Computed values

ZnAs2O4 in P21/c, Al on Zn's site by r2SCAN+rVV10 with HSE06 band edges → (0/1+) defect level above the top of the valence band 3.54 eV, (0/1+) defect level below the bottom of the conduction band 1.31 eV
Rb2Ag(SCN)3 (110) surface in P21/c, #14, terminated by a half-occupied layer of Ag, with Ag beneath, from the bulk band edges by DFT-r2SCAN → ionization potential (IP) 5.5 eV